DFT results

* monoclinic V₂W₂Mo₃ (C2/m), (100) surface plane, outermost layer V, subsurface Mo: DFT-r2SCAN tensile surface stress τ averaged over in-plane directions 1.5 N/m
* cubic V₇Ge (Pm-3), (111) surface plane, outermost layer a half-occupied layer of V, subsurface 3 V: DFT-r2SCAN tensile surface stress τ averaged over in-plane directions 1.6 N/m
* rock salt lanthanum antimonide, (100) surface plane, outermost layer LaSb, subsurface LaSb: r²SCAN+rVV10 tensile surface stress τ averaged over in-plane directions 0.8 N/m
* monoclinic Sr₂PtGe (P2₁/m), (10-1) surface plane, outermost layer Sr, subsurface Sr and PtGe: DFT-r2SCAN tensile surface stress τ averaged over in-plane directions 1.2 N/m
* Sr3Ag2 (R-3), (01-12) surface, ending in half a plane of Sr over Sr and Ag: DFT-r2SCAN tensile surface stress τ averaged over in-plane directions 0.4 N/m
* Fe5Pt (Cmmm), (110) surface, ending in half a plane of Fe over Fe and Fe: DFT-r2SCAN tensile surface stress τ averaged over in-plane directions 0.5 N/m
* triclinic C₁₄H₂₈CoN₂O₁₂ (P-1), (011) surface plane, outermost layer HO₂, subsurface H: r²SCAN+U+rVV10 tensile surface stress τ averaged over in-plane directions 0.2 N/m
* B2 YCd (Pm-3m), (111) surface plane, outermost layer a half-occupied layer of Cd, subsurface Y: DFT-r2SCAN tensile surface stress τ averaged over in-plane directions 1.1 N/m
* orthorhombic Mg₅Pd₆Si (Cmmm), (001) surface plane, outermost layer a half-occupied layer of Mg, subsurface 3 Pd: DFT-r2SCAN tensile surface stress τ averaged over in-plane directions 1.0 N/m
* UFe2Si2 (I4/mmm), (101) surface, ending in half a plane of U over Fe: DFT-r2SCAN tensile surface stress τ averaged over in-plane directions -0.4 N/m
* monoclinic ScZr₅N₄ (C2/m), (100) surface plane, outermost layer Zr₂N, subsurface ScZrN₂: DFT-r2SCAN tensile surface stress τ averaged over in-plane directions 3.2 N/m
* Cu2ZrTe3 (C2/m), (010) surface, ending in Cu2ZrTe3 over Cu2ZrTe3: r²SCAN+rVV10 tensile surface stress τ averaged over in-plane directions 0.1 N/m
* β-tungsten diphosphide, (100) surface plane, outermost layer WP₂, subsurface WP₂: DFT-r2SCAN tensile surface stress τ averaged over in-plane directions 1.6 N/m
* L12 lanthanum tristannide (Pm-3m), (111) surface plane, outermost layer LaSn₃, subsurface LaSn₃: DFT-r2SCAN tensile surface stress τ averaged over in-plane directions 0.2 N/m
* Sr2IrO4 (I41/acd), (001) surface, ending in O over Sr: DFT-r2SCAN tensile surface stress τ averaged over in-plane directions 1.8 N/m
* rhombohedral SrCu₄As₂ (R-3m), (10-11) surface plane, outermost layer Cu, subsurface As: DFT-r2SCAN tensile surface stress τ averaged over in-plane directions 0.4 N/m
* orthorhombic CaAg₂ (Imma), (001) surface plane, outermost layer Ca, subsurface 2 Ag: DFT-r2SCAN tensile surface stress τ averaged over in-plane directions 0.7 N/m
* bcc iron (Im-3m), (211) surface plane, outermost layer Fe, subsurface Fe: DFT-r2SCAN tensile surface stress τ averaged over in-plane directions 2.1 N/m
* monoclinic Sr₂PdSb₂ (C2/m), (20-1) surface plane, outermost layer Sb, subsurface Sr: r²SCAN+rVV10 tensile surface stress τ averaged over in-plane directions 1.1 N/m
* rock salt neodymium nitride, (210) surface plane, outermost layer NdN, subsurface NdN: DFT-r2SCAN (remark: 4f levels left out) tensile surface stress τ averaged over in-plane directions 0.4 N/m
* monoclinic MgSn₅Te₆ (C2/m), (131) surface plane, outermost layer Te, subsurface MgSn₅Te₄: r²SCAN+rVV10 tensile surface stress τ averaged over in-plane directions -0.1 N/m
* C15 HoIr₂, (100) surface plane, outermost layer a half-occupied layer of Ir, subsurface Ho: DFT-r2SCAN tensile surface stress τ averaged over in-plane directions 2.5 N/m
* rhombohedral Tm₆ReO₁₂ (R-3), (0001) surface plane, outermost layer 3 O, subsurface 3 O and 3 Tm: DFT-r2SCAN (remark: 4f levels left out) tensile surface stress τ averaged over in-plane directions 2.1 N/m
* rhombohedral La₃Pd₄ (R-3), (10-11) surface plane, outermost layer a half-occupied layer of Pd, subsurface Pd and La: DFT-r2SCAN tensile surface stress τ averaged over in-plane directions 0.7 N/m
* hexagonal SnNb₃S₆ (P6₃22), (0001) surface plane, outermost layer a half-occupied layer of Sn, subsurface 3 S: DFT-r2SCAN tensile surface stress τ averaged over in-plane directions -0.1 N/m
* beta-ZnP2 (P21/c), (110) surface, ending in 2 Zn over ZnP: DFT-r2SCAN tensile surface stress τ averaged over in-plane directions -0.1 N/m
* hexagonal LaRh₃Ga₂ (P6/mmm), (11-21) surface plane, outermost layer a half-occupied layer of Rh, subsurface LaRh₂Ga₂: DFT-r2SCAN tensile surface stress τ averaged over in-plane directions 1.6 N/m
* monoclinic SnSiS₃ (P2₁/c), (010) surface plane, outermost layer Sn, subsurface S and S: r²SCAN+rVV10 tensile surface stress τ averaged over in-plane directions 0.2 N/m
* tetragonal CaAu₂Ge₂ (I4/mmm), (101) surface plane, outermost layer a half-occupied layer of Ca, subsurface Au: DFT-r2SCAN tensile surface stress τ averaged over in-plane directions 1.3 N/m
* hexagonal Fe₅Si₃ (P6₃/mcm), (10-11) surface plane, outermost layer Fe, subsurface FeSi: DFT-r2SCAN tensile surface stress τ averaged over in-plane directions 1.1 N/m
* tetragonal Eu₅Sn₃H (I4/mcm), (102) surface plane, outermost layer Eu, subsurface Sn: DFT-r2SCAN tensile surface stress τ averaged over in-plane directions 0.1 N/m
* trigonal Ti₃TaAl₂ (P-3m1), (11-20) surface plane, outermost layer Ti₃TaAl₂, subsurface Ti₃TaAl₂: DFT-r2SCAN tensile surface stress τ averaged over in-plane directions 1.5 N/m